First-principles data

Crystal  Case  Theory  Remark  Result
antipolar Pbca phase of Hf0.75Zr0.25O2 with Ca substituted on 3.12% of the cation sites and 1.56% of the O sites vacant for charge compensation  unstressed, disorder represented by a single Hf23Zr8CaO63 quasirandom cell  r²SCAN+rVV10  -  average AIM (Bader) charge of Ca 1.58 e; average AIM (Bader) charge of Hf 2.73 e; average AIM (Bader) charge of Zr 2.69 e; average AIM (Bader) charge of O -1.36 e
amorphous In-Zn mixed oxide with a molar In-to-Zn ratio of 1:1  Zn atom (bonded to 4 O; 3.66 Å from the defect) (the lower in coupling of 2 such) at an O vacancy holding one H (charge -1; as H on metal; the missing O was bonded to 1 In and 2 Zn; nearest metals Zn at 1.7 Å, Zn at 1.9 Å, In at 2.1 Å, Zn at 3.3 Å and Zn at 3.5 Å)  r2SCAN  such values missed their lab check; a learned potential made the glass; it may ionize in a larger cell; metals trap two of the electrons, and in HSE06 such forms are almost never as stable as charge +1  QCC C_Q for Zn-67 -20.5 MHz; quadrupolar asymmetry parameter ηQ 0.24
reaction Al(CH3CH(CH2)CH3)(Me-amd)* → Al(CH3CH(CH2)CH3)* + Me-amd* on Al-terminated Ni2Al3(10-11)  Me-amd: N,N'-dimethylacetamidinate  rev-vdW-DF2  this method puts whole depositions too far uphill  surface reaction energy ΔE, each adsorbate in its own cell 0.01 eV
gaseous Ge(O)H2  name: dihydridooxogermanium  binary-encounter-Bethe (BEB) theory on G0W0 levels//ωB97X-D3(BJ)  this method missed its lab check  maximum total EI cross section 6.02 Å²